Simulation summary

Formula; Space group; Case; Functional; Remark; Result; experimental value
La8PtGe5; I-4; Al atom occupying a Ge lattice site (site 2 of 2), site fraction 1/10; r2SCAN+D3(BJ)-ATM; -; substitution energy 1.99 eV; -
ordered Zr0.5Ti0.5S2; P2/m; -; HSE06+D3; -; mean spacing of the layers 5.903 Å; -
Pd8CuSi2(001) surface; Immm; thickness t = 11.4 Å; r²SCAN; -; "mean distance to the nearest neighbour 2.488 Å; distance between the film's outermost nuclei 9.639 Å; shortest distance between two atoms 2.373 Å"; -
MoVS4; Cm; 2D slab, layer number N = 1; SCAN+rVV10; -; density of states within about 0.2 eV of the Fermi level 0.463 states/eV per atom; -
Sr3Ir4Ga4; I-42m; Ge atom occupying a Ga lattice site, site fraction 1/12; PET-MAD-S 1.6 (machine-learned potential); -; substitution energy -0.33 eV; -
CaNi4O8; R-3m; P atom occupying an O lattice site (site 2 of 2), P doping level: 3.12%; PBEsol; doubtful: the moment doesn't fit the electron count, so bands are partly filled on this k-mesh; "density of states within about 0.4 eV of the Fermi level 0.558 states/eV per atom; spin polarisation near the Fermi level 36.21 %; net spin moment of the cell 6.652 μB; largest spin moment on one atom 1.261 μB"; -
Y2Mn2Ga2B; C2/m; -; PBEsol; -; elastic Debye temperature 404.0 K; -
MgLaCu2Al; I-4m2; -; TM; -; density of states within about 0.2 eV of the Fermi level 0.814 states/eV per atom; -
MoIr3; P63/mmc; Sb substituting for Mo, 1 in 6; r2SCAN+SOC; -; density of states within about 0.4 eV of the Fermi level 0.595 states/eV per atom; -
CdZn7S7Se; Pm; neutral interstitial Cd, 32-atom supercell, referenced to the pure elements; PBEsol; -; formation energy 3.27 eV; -
Ta2Nb3VC3; P3m1; -; HSE06; -; density of states within about 0.4 eV of the Fermi level 0.265 states/eV per atom; -
Mg6SSe5; C2/m; Sb atom occupying a S lattice site, site fraction 1/4; PBEsol+SOC; doubtful; "net spin moment of the cell 0.313 μB; largest spin moment on one atom 0.056 μB; largest orbital moment on one atom, in size 0.016 μB"; -
Pd2Ag7; P-62m; -; PBEsol; -; formation energy 0.01 eV/atom; -
PdNi5(11-20) surface; P-6m2; thickness t = 5.1 Å; PBEsol; -; net magnetic moment 0.66 μB/atom; -
NbAu2; Cmmm; -; PBEsol; -; "density of states within about 0.4 eV of the Fermi level 0.360 states/eV per atom; shear modulus (Hill average) 77.29 GPa; Young's modulus (Hill average) 206.3 GPa; Poisson's ratio (Hill average) 0.335; longitudinal speed of sound in a polycrystal 4.406 km/s; transverse speed of sound in a polycrystal 2.197 km/s"; -
Au5Ga2Ge2; C2/m; -; PBEsol; -; volume 19.2 Å³/atom; -
Ta2W2S7Te; P1; Nb atom occupying a Ta lattice site (4-fold site), site fraction 1/4; r2SCAN+D3(BJ); -; "lattice constant a 3.236 Å; lattice constant b 5.717 Å; lattice constant c 13.11 Å; mean distance from the doped site to its 4 nearest neighbours 2.433 Å; change in volume per atom 0.034 %"; -
Bi4V2O11; P-1; -; LDA; -; "computed widest gap near the Fermi level 2.126 eV; computed gap between filled and empty levels 2.126 eV"; -
ordered GaTe0.5Se0.5; -; neutral Te vacancy in a sheet, 32-atom supercell; LDA; -; electron affinity 4.51 eV; -
Mn5Si(10-10) surface; P-62m; thickness t = 7.3 Å; PBEsol; doubtful; "mean distance to the nearest neighbour 2.383 Å; distance between the film's outermost nuclei 6.229 Å; shortest distance between two atoms 2.340 Å"; -
Cd2Hg2SeTe3; P-4m2; Zn substituting for Hg, 1 in 8; PBEsol+D3(BJ); -; computed gap between filled and empty levels 0.000 eV; -
CdO; P63/m; (0001) surface, 5.6 Å film; HSE06; -; "mean distance to the nearest neighbour 2.086 Å; distance between the film's outermost nuclei 3.705 Å; shortest distance between two atoms 2.072 Å"; -
SrCuMnTe3; P21/m; (010) surface, 4.1 Å film; r²SCAN; -; ionization energy 5.08 eV; -
W3RuIr2; P4/mmm; -; TM; doubtful: it includes the strain energy of another functional's geometry; formation energy -0.15 eV/atom; -
T′-La4Ni3O8; -; P atom occupying a Ni lattice site (site 2 of 2), site fraction 1/6; PBEsol; -; "density of states within about 0.4 eV of the Fermi level 0.219 states/eV per atom; spin polarisation near the Fermi level -20.75 %; net spin moment of the cell 1.927 μB; largest spin moment on one atom 0.816 μB"; -
Pd5SnSe; P4/mmm; Pb atom occupying a Sn lattice site, site fraction 1/4; r²SCAN; -; "lattice constant a 4.108 Å; lattice constant c 6.974 Å; mean distance from the doped site to its 12 nearest neighbours 2.891 Å; change in volume per atom 0.723 %"; -
Fe4Al3Ge; P4/mmm; -; r²SCAN; doubtful; net spin moment of the cell 7.169 μB; -
NbO2; Pnma; -; HSE06; doubtful: it includes the strain energy of another functional's geometry; formation energy -2.46 eV/atom; Nb2O4 (I41/a): formation enthalpy = -387.8 kcal/mol, or -2.803 eV/atom (298 K)
ZrS2(100) surface; P2_1/m; thickness t = 9.6 Å; MACE-MPA-0 (machine-learned potential); -; surface energy 0.09 J/m2; -
La5Pd2Au; I4/mcm; neutral La vacancy (14-fold site), 32-atom cell, from the pure elements; MS-B86bl; doubtful: it includes the strain energy of another functional's geometry; formation energy 1.12 eV; -
Au2Cu(001) surface; I4/mmm; thickness t = 21.9 Å; r²SCAN; -; surface energy 0.84 J/m2; -
VMoRu(001) surface; P4/nmm; thickness t = 9.2 Å; PBEsol; -; surface energy 2.29 J/m2; -